DFT results

LAK with a full core hole on r2SCAN geometries run on amorphous multicomponent oxide with In, Ga and Zn cations in a mole ratio of 2:3:1, random O atom, defect-free (remark: such values missed their lab check; a learned potential made the glass) finished: O K-edge onset (σ = 0.25 Mb, 1 eV broadening, calibrated to expt. ZnO peak, avg. of 64 sites) = 532.20 eV, O K-edge onset (σ = 0.25 Mb, 1 eV broadening, calibrated to expt. ZnO peak, min. of 64 sites) = 530.43 eV, highest site-resolved O K-edge NEXAFS onset (64 sites, threshold of 0.25 Mb, spectra broadened by 1 eV and calibrated to the experimental peak of ZnO) = 533.35 eV, 1σ scatter of the O K-edge XAS onset over 64 sites = 0.51 eV, average O K-edge NEXAFS onset energy (7 sites each bonded to 2 Ga and 1 Zn, 0.25 Mb cross-section criterion, 1 eV broadening, aligned using the experimental ZnO peak) = 532.42 eV, average O K-edge NEXAFS onset energy (3 sites each bonded to 2 Ga and 2 Zn, 0.25 Mb cross-section criterion, 1 eV broadening, aligned using the experimental ZnO peak) = 532.67 eV
r2SCAN with a full core hole run on non-crystalline InGaZnO4 formed by cooling at 270 kelvin per picosecond, O atom (neighbours Ga at 1.92 Å (which has 4 O), Zn at 2.16 Å (4 O), In at 2.16 Å (6 O), In at 2.23 Å (5 O); 1.53 Å from the defect) at an O vacancy (charge +2; the missing O was bonded to 1 In and 2 Ga; nearest metals Ga at 2.0 Å, In at 2.1 Å, In at 2.8 Å, Ga at 3.0 Å and Ga at 3.1 Å), broadening width 1 eV, energies corrected to reproduce the experimental peak in ZnO (remark: such values missed their lab check; a learned potential made the glass) finished: X-ray absorption onset E_onset at the O K edge (0.25 Mb criterion) = 532.27 eV, intensity-weighted mean energy of the O K-edge absorption (528–548 eV) = 538.05 eV, photon energy of the 1st of 2 absorption maxima at the oxygen K edge = 533.9 eV, energy position of oxygen K-edge XANES peak 2 of 2 = 537.7 eV